When orthorhombic MnLu3C4 [Immm] is calculated with r²SCAN, the elastic shear modulus is 116.9 GPa and the Young's modulus is 278 GPa.
When HfSiS [P4/nmm, #129] is calculated with r²SCAN, the elastic shear modulus is 99 GPa and the Young's modulus is 240 GPa.
When Rb$_2$C$_{14}$(CO$_3$) [P-6, #174] is calculated with r2SCAN+rVV10, the elastic shear modulus is 65 GPa and the Young's modulus is 160 GPa.
We ran r²SCAN on TaRh$_3$B [Pm-3m, #221] and found that its elastic shear modulus is 34 GPa and its Young's modulus is 98 GPa.
When Na$_2$MnSnTe$_4$ [C2, #5] is calculated with r2SCAN+rVV10, the elastic shear modulus is 10 GPa and the Young's modulus is 25 GPa.
We ran r2SCAN+rVV10 on KBaAg$_2$Te$_4$ [P4mm, #99] and found that its elastic shear modulus is 16 GPa and its Young's modulus is 42 GPa.
When Mg2Cu3Si [R-3m] is calculated with PBE, the elastic shear modulus is 64 GPa and the Young's modulus is 157 GPa.
We ran r2SCAN+U on Zr$_2$TiO$_3$ [P-62m, #189] and found that its elastic shear modulus is 127 GPa and its Young's modulus is 318 GPa.